formula & symmetry & functional & remark & result & measured \\
\hline
film of rock-salt MgO(100) on cubic RuSi(100) & - & r2SCAN+rVV10 with HSE06 band edges & - & valence offset (film less substrate) -3.27 eV; conduction offset (film less substrate) 2.73 eV & - \\
GaSb0.8125As0.1875/Al0.4375In0.5625As heterojunction grown on In0.8125Ga0.1875As(001) & - & HSE06 + SOC & - & electron barrier from the first layer into the second -0.191 eV; hole barrier from the first layer into the second 0.731 eV; calculated first layer's gap 0.561 eV; calculated second layer's gap 1.10 eV & - \\
film of cubic GaP(110) on cubic Cu3NbS4(110) & - & r2SCAN+rVV10 with HSE06 band edges & - & valence offset (film less substrate) 0.747 eV; conduction offset (film less substrate) 0.382 eV & - \\
film of antifluorite K2Te(110) on cubic PbTiO3(100), coincidence cell 2 & - & r2SCAN+rVV10 with HSE06 band edges & - & valence offset (film less substrate) 1.43 eV; conduction offset (film less substrate) 1.50 eV & - \\
HfRu2RhIn2 intermetallic & P4/mmm & r2SCAN & - & bulk modulus 187 GPa & - \\
bismuth magnesium indium oxide (BiMg2InO6) & R3 & r2SCAN & - & density 6.61 g/cm³; energy above competing phases -4 meV/atom; cohesive energy 4.51 eV/atom & - \\
cubic BaZrO3(100) with a tetragonal Ti5Si4(001) overlayer & - & r2SCAN+rVV10 & - & shortest distance across 1.87 Å; interface dipole 0.859 eV & - \\
scandium tantalum boride (ScTaB3) & Cmcm & r2SCAN & - & shear modulus 222 GPa; Young's modulus 510 GPa & - \\
tetragonal FePd(001) with an AlB2-type YSi2(10-10) overlayer & - & r2SCAN+rVV10 & - & work of separation 3.21 J/m²; shortest distance across 2.30 Å; contact potential 0.113 eV & - \\
InAs/Al0.875In0.125Sb heterojunction grown on Al0.875In0.125Sb(110) & - & HSE06 + SOC & a layer has next to no gap & electron barrier from the first layer into the second 1.63 eV; hole barrier from the first layer into the second -0.176 eV; calculated first layer's gap 0.0360 eV; calculated second layer's gap 1.49 eV & - \\
R-3m NaScO2(0001) on P63mc Al4SiC4(10-10) & - & r2SCAN+rVV10 & - & work of separation 0.887 J/m²; shortest distance across 1.81 Å; interface dipole -3.24 eV & - \\
P-3m1 TiTe2(0001) on P63mc GaN(0001)A & - & r2SCAN+rVV10 & this method failed a lab check: work of separation & work of separation 0.844 J/m² & - \\
amorphous SiO2/HfO2 with an oxide layer of 75% Dy and 25% Zr & - & r2SCAN & a learned potential made the glass & added thickness 2.55 Å; energy per cation from its crystalline oxide -0.005 eV & - \\
Al0.5In0.5As/Al0.75In0.25As heterojunction grown on InP(001) & - & HSE06 + SOC & - & electron barrier from the first layer into the second 0.285 eV; hole barrier from the first layer into the second 0.0391 eV; calculated first layer's gap 1.43 eV; calculated second layer's gap 1.75 eV & - \\
ZrSe2 on ZrS2 & - & r2SCAN+rVV10 with HSE06 band edges & this method failed a lab check: barrier for holes & hole barrier from the lower sheet into the upper -0.988 eV & - \\
double perovskite Ca3WO6(001) with an orthorhombic RuAs2(010) overlayer & - & r2SCAN+rVV10 & - & work of separation 0.953 J/m²; shortest distance across 2.33 Å; interface dipole 1.33 eV & - \\
Fm-3m Ir(111) on C2/m HgCdO2(100) & - & r2SCAN+rVV10 with HSE06 band edges & this method failed a lab check: a barrier's change between two metals on one substrate & electron barrier 0.229 eV; hole barrier 1.62 eV & - \\
Cd0.625Zn0.375Se/Zn0.4375Cd0.125Mg0.4375Se heterojunction grown on Zn0.625Cd0.375Se(001) & - & HSE06 + SOC & - & electron barrier from the first layer into the second 0.618 eV; hole barrier from the first layer into the second 0.394 eV; calculated first layer's gap 1.60 eV; calculated second layer's gap 2.61 eV & - \\
Pt contact to GaP(110) & - & r2SCAN with HSE06 band edges & this method failed a lab check: a barrier's change between two contacts on one III–V crystal; this method failed a lab check: a barrier's change between two nitrides or other such compounds on Si or Ge & electron barrier 1.42 eV; hole barrier 0.812 eV & Pt on GaP: Schottky barrier for electrons 1.45 eV (298 K, chemically prepared surface, photoresponse), Schottky barrier for holes 0.84 eV ((110) face, laterally homogeneous, image-force corrected, I/V) \\
4H SiC(0001)A with a trigonal PtS2(0001) overlayer & - & r2SCAN+rVV10 & - & shortest distance across 2.29 Å & - \\
fcc Cu(110) on a rhombohedral Al2O3(01-12) substrate & - & r2SCAN+rVV10 with HSE06 band edges & this method failed a lab check: a barrier's change between two metals on one substrate & electron barrier 3.69 eV; hole barrier 4.51 eV & Cu on Al2O3 (amorphous): Schottky barrier for electrons 3.6 eV (ALD film on (100) Si, not crystallized, internal photoemission) \\
V on CdSe(000-1) & - & r2SCAN with HSE06 band edges & this method failed a lab check: a barrier's change between two contacts on one III–V crystal; this method failed a lab check: a barrier's change between two nitrides or other such compounds on Si or Ge & electron barrier 0.159 eV; hole barrier 1.26 eV & - \\
hexagonal AlN(10-10) with a tetragonal MoO2(100) overlayer, coincidence cell 2 & - & r2SCAN+rVV10 & this method failed a lab check: work of separation & work of separation 2.59 J/m² & - \\
Pm-3m CsCl(110) on P3121 BaZnO2(10-10), fit 4 & - & r2SCAN+rVV10 & - & work of separation 0.694 J/m²; shortest distance across 2.48 Å; interface dipole -0.390 eV & - \\
orthorhombic ZnSiN2(010) with a cubic Fe(110) overlayer & - & r2SCAN+rVV10 & this method failed a lab check: work of separation & work of separation 2.80 J/m² & - \\
MoS2/PtS2 van der Waals heterostructure & - & r2SCAN+rVV10 with HSE06 band edges & - & electron barrier from the lower sheet into the upper 0.0985 eV & - \\
cubic NaCl(110) with a monoclinic Nb2Se(100) overlayer, coincidence cell 2 & - & r2SCAN+rVV10 & this method failed a lab check: work of separation & work of separation 0.535 J/m² & - \\
film of trigonal ZrS2(0001) on cubic ZrO2(111) & - & r2SCAN+rVV10 with HSE06 band edges & - & valence offset (film less substrate) 0.494 eV; conduction offset (film less substrate) -2.83 eV & - \\
film of cubic NaCl(100) on rock-salt LiF(100) & - & r2SCAN+rVV10 with HSE06 band edges & - & valence offset (film less substrate) 2.48 eV; conduction offset (film less substrate) -2.69 eV & - \\
strontium indium oxide (Sr9In3O2) & P-3m1 & r2SCAN & - & largest atomic moment 0.18 μB; magnetisation 0.00 T; size of the spin polarisation at Fermi level 0.00 %; lead of parallel spins over the best other order -7 meV per magnetic atom & - \\
Pd contact to InP(110) & - & r2SCAN & - & interface energy -1.95 J/m² & - \\
film of cubic AlP(110) on rhombohedral BaSnF6(11-20) & - & r2SCAN+rVV10 with HSE06 band edges & - & valence offset (film less substrate) 5.92 eV; conduction offset (film less substrate) 0.431 eV & - \\